DFT results

Sc₆Si₂PSe₃ [C2/m, #12] by DFT (r2SCAN) → mean Bader basin volume (Sc) 11.3 Å³, mean Bader basin volume (Si) 29.7 Å³, mean Bader basin volume (P) 28.1 Å³, mean Bader basin volume (Se) 29.6 Å³
K2NiF4-type Cs₂AgF₄ [I4/mmm, #139] by hybrid DFT (HSE06) → computed least direct gap 1.53 eV